DFT results

Task: estimate the r2SCAN meta-GGA result for the (11-20) face of VGaO$_2$ (space group R-3m) (5.5 Å thick layer).
Answer: mean nearest-neighbour distance 1.933 Å, slab thickness between the outermost nuclei 4.254 Å and closest atom–atom distance 1.786 Å